When a Si vacancy near the interface of SiO2 on Si(111) (3.8 Å into the Si from interface 2, at a site bonded to 4 Si) is calculated with HSE (remark: one site in one model; one charge is only metastable; a nearby site is lower; a lower state of another sort isn't counted; includes a wider rearrangement of the stack; the defect moves or rebonds away from this site; this method missed its lab check), the Et − Ev (0/-1), a-SiO2 is 4.81 eV and the trap depth below the conduction band of amorphous SiO2, 0/-1 transition is 2.66 eV. When interstitial H near the interface of SiO2 on the polar faces of 4H-SiC (model 3) (4.9 Å into the 4H-SiC from interface 1, the Si face, (0001), of 4H-SiC against SiO2, bonded to 1 C + 1 Si at charge +1, bonded to 3 Si at charge -1) is calculated with HSE (remark: one site in one model; a metastable level; this method missed its lab check), the Et − Ev (0/-1), a-SiO2 is 3.69 eV and the trap depth below the conduction band of amorphous SiO2, 0/-1 transition is 3.78 eV.